DFT results

At the r2SCAN+rVV10 level, a Cl atom (bonded to W, and to 2 Co of the surface; one of 3 alike) of intact adsorbed WCl5 on bare Co(0001) (coverage 1.19 per nm²) shows a d(Cl–W) of 2.52 Å, a minimum adsorbate–substrate bond length d(Cl–Co) of 2.35 Å, a longest Cl–Co bond length to the surface of 2.45 Å and a height above the topmost non-hydrogen atom of the adsorbate-free surface of 2.1 Å.